Computed values

We ran r2SCAN on PbZrO3 (Amm2) and found that its hole effective mass m_h* harmonically averaged over directions is 0.611 m_0. We ran PBEsol on monoclinic Na2SiS3 (C2/m) (remark: doubtful) and found that its hole effective mass m_h* harmonically averaged over directions is 1.482 m_0. When corundum-type In2O3 (R-3c) (shear strain of +2.25% between the [0001] and [1-100] directions) is calculated with PBEsol (remark: doubtful: two programs disagree under PBEsol), the hole effective mass m_h* harmonically averaged over directions is 1.581 m_0. When rhombohedral Ti2BiNaO6 (R3) is calculated with LDA (remark: doubtful), the hole effective mass m_h* harmonically averaged over directions is 2.334 m_0. When LiIn5S4Se4 (P-42m) (-2% uniaxial strain along [110]) is calculated with PBEsol (remark: doubtful), the hole effective mass m_h* harmonically averaged over directions is 0.363 m_0. We ran TASK on orthorhombic ordered PbMg0.5Hg0.5S2 (Pmm2) (remark: doubtful: the gap is so narrow that the bands may be inverted) and found that its hole effective mass m_h* harmonically averaged over directions is 0.349 m_0. We ran r2SCAN on orthorhombic Rb2GeClBr3 (Immm) and found that its hole effective mass m_h* harmonically averaged over directions is 0.169 m_0 and its 50th-percentile optical transition energy is 5.528 eV. When cubic BiBa2PO6 (Fm-3m) is calculated with r2SCAN (remark: doubtful), the hole effective mass m_h* harmonically averaged over directions is 1.143 m_0. When HfRe2S3Se2Te (Cm) (-0.8% biaxial strain in the (001) plane) is calculated with r²SCAN+rVV10, the hole effective mass m_h* harmonically averaged over directions is 1.499 m_0, the E_strain is 1.767 meV atom⁻¹ and the mean in-plane normal stress in the tension-positive convention is -1.654 GPa. We ran HLE17 on tetragonal CSe2 (P42/mnm) (remark: doubtful) and found that its hole effective mass m_h* harmonically averaged over directions is 2.408 m_0. We ran r²SCAN+rVV10 on monoclinic ordered NbReS3.5Te0.5 (Pm) (+1% [010] uniaxial strain) and found that its hole effective mass m_h* harmonically averaged over directions is 1.062 m_0. When F (R-3m) (at 2 GPa) is calculated with vdW-DF2 (remark: doubtful), the hole effective mass m_h* harmonically averaged over directions is 2.851 m_0. When Li2CN2 (I4/mmm) (+1% biaxial strain in the (001) plane) is calculated with r2SCAN, the hole effective mass m_h* harmonically averaged over directions is 1.162 m_0, the E_strain is 0.501 meV atom⁻¹ and the mean in-plane normal stress in the tension-positive convention is 0.716 GPa. When monoclinic K4HClBr2 (P2/m) is calculated with HSE06 (remark: doubtful), the hole effective mass m_h* harmonically averaged over directions is 5.062 m_0. Measurements on unstrained CdS (P63mc) find a hole mass of 0.8 m_e (300 K). When tetragonal CdS (I-4m2) (cell parameters taken from MnS) is calculated with r²SCAN+SOC, the hole effective mass m_h* harmonically averaged over directions is 0.385 m_0. We ran rMGGAC on trigonal AlAsSiS (P3m1) (+1% equibiaxial strain in (0001), other strain components zero) and found that its hole effective mass m_h* harmonically averaged over directions is 0.642 m_0 and its 50th-percentile optical transition energy is 5.663 eV. We ran AK13 on trigonal ordered Ga0.875Al0.125Te0.25Se0.75 (P3m1) and found that its hole effective mass m_h* harmonically averaged over directions is 0.647 m_0. We ran LDA on orthorhombic SrGe2Te3 (Immm) (remark: doubtful) and found that its hole effective mass m_h* harmonically averaged over directions is 0.119 m_0. When NaAgMnTe2 (Cm) (at 1 GPa) is calculated with PBEsol, the hole effective mass m_h* harmonically averaged over directions is 0.311 m_0 and the largest atomic spin magnetic moment is 4.042 μ_B. We ran r²SCAN-L on KB3S5 (P1) (remark: doubtful) and found that its hole effective mass m_h* harmonically averaged over directions is 5.438 m_0. When rhombohedral CAl4I6O (R3m) is calculated with rVV10, the hole effective mass m_h* harmonically averaged over directions is 0.843 m_0. We ran r2SCAN on monoclinic La2NSeF (C2/m) (remark: doubtful) and found that its hole effective mass m_h* harmonically averaged over directions is 1.653 m_0. We ran r²SCAN+D3(BJ) on triclinic C18H16N2S4 (P-1) (remark: doubtful) and found that its hole effective mass m_h* harmonically averaged over directions is 4.971 m_0. We ran r2SCAN on rhombohedral BiSrSbB2O7 (R3) and found that its hole effective mass m_h* harmonically averaged over directions is 1.588 m_0.